We ran PBE+D3(BJ) on a S dopant on a Se site (site 2 of 3) in nevskite (BiSe) (doped with 4.17% sulfur) and found that its cell length a is 4.217 Å, its lattice parameter c is 22.57 Å, its average distance from the dopant site to its 6 nearest neighbors is 3.020 Å and its volumetric strain based on volume per atom is -0.580 %.